Calculated properties

r2SCAN-D4//ωB97X-D3(BJ) run on gas-phase abstraction Ru(cod)(CO)3 + OH → Ru(cyclo[CH2CH2CHCHCH2CHCHCH])(CO)3 + H2O, cod: 1,5-cyclooctadiene (remark: the same calculation in ωB97M-V missed its lab check on transition metals' reaction enthalpies) finished: heat of reaction ΔH at 298 K = -141.7 kJ mol⁻¹
DD-PBE0 run on a-InGaZnO (In:Ga:Zn = 2:3:1) with one O atom replaced by F, 3-fold O site, pre-defect distances 1.84/1.87 Å to Ga and 2.07 Å to In (remark: a learned potential made the glass; not checked against measurements; one site in one model) finished: Fermi level, counted upwards from the conduction band minimum, at which the ion takes two electrons and parts into a neutral O vacancy and a distant ion (charge +1) = -0.30 eV
PBEsol ΔSCF on r2SCAN+rVV10 geometries run on bare Pt(111), C atom (in C5O5W; bonded to O and W, and to Pt of the surface; one of 3 alike) of the adsorbed product of the step W(CO)6 → W(CO)5* + CO*, coverage 0.94 per nm² (remark: its lab check passed, but had no case like this; the program warned about the relaxation's electronic state; the product may have lower forms) finished: C 1s core-level binding energy (CLBE, Fermi-level reference, aligned to one measured peak) = 285.53 eV
RPBE//r2SCAN+rVV10 run on β-Si3N4(0001) with 6.0 NH2 and 6.0 NH per nm², etch step (*N)2(*NH)SiCl + H2O(g) → (*N)2(*NH)Si(OH) + HCl(g) (H2O replacing Cl), 1.50 nm² cell (remark: r2SCAN+rVV10 missed its lab check on barriers; the saddle may be that of another motion) finished: barrier height ΔE‡ above the adsorbed pre-reaction complex = 1.45 eV, transition-state energy relative to the separated reactants = 1.32 eV, transition-state energy relative to the adsorbed products = 1.13 eV
r2SCAN run on amorphous In-Ga oxide (In:Ga = 1:2), O atom (neighbours Ga at 1.83 Å (which has 4 O), Ga at 1.90 Å (3 O), In at 2.11 Å (5 O); 2.42 Å from the defect) at an O vacancy holding one H (charge +1; as H on metal; the missing O was bonded to 1 In and 2 Ga; nearest metals Ga at 1.7 Å, In at 2.2 Å, Ga at 2.4 Å, In at 3.2 Å and Ga at 3.6 Å) (remark: such values missed their lab check; a learned potential made the glass) finished: nuclear quadrupole coupling constant C_Q of ¹⁷O = 4.68 MHz, η (EFG) = 0.21
HSE06 ΔSCF run on (0001) GaN capped with Al2O3, Al atom (bonded to 4 O at 1.76 to 1.86 Å; 2.1 Å from the defect's centre; 2.2 Å into the amorphous Al2O3 from the interface at the Ga face (0001) of GaN) at an O vacancy with added 2 H (charge +2; 0.9 Å into the amorphous Al2O3 from the interface at the Ga face (0001) of GaN) in a stack (remark: atoms' shifts narrowly missed their lab check; one small model of the interface; the glass has partly ordered; the frozen core made Al's shifts 12% off in test molecules) finished: Al 2p BE shift vs. the same atom without the defect = 1.54 eV
ωB97X-D3(BJ) run on gas-phase silylation Pt(acac)2 + SiHCl3 = Pt(SiCl3)(acac) + Hacac, Hacac: acetylacetone (enol), acac: acetylacetonate finished: new H–O bond length in the second product = 1.01 angstrom, BO_Mayer(H–O) of the new bond in product 2 = 0.86
HSE06 ΔSCF on r2SCAN geometries run on rhombohedral LaAlO3 in R-3c, vacancy of Al next to a vacancy of O, charge -3, atom: O with 1 Al at 1.81 Å and 4 La at 2.40 to 2.70 Å, 2.0 Å from the defect (remark: such values missed their lab check) finished: EB(O 1s) − EB(O 1s, perfect crystal) = -1.23 eV